Simulation summary

r2SCAN gives an O atom (bonded to 1 In, 1 Ga and 1 Zn; 3.94 Å from the defect) at an O vacancy holding two H (charge +2; as one H on metal and a hydroxyl; the missing O was bonded to 2 In, 1 Ga and 1 Zn; nearest metals Zn at 2.0 Å, Ga at 2.1 Å, In at 2.6 Å, In at 2.7 Å and Ga at 3.3 Å) in low-density non-crystalline InGaZnO4 (mass density 4.75 g/cm³) (remark: such values missed their lab check; a learned potential made the glass) a ¹⁷O quadrupolar coupling constant C_Q of 5.62 MHz and an EFG asymmetry parameter η of 0.46.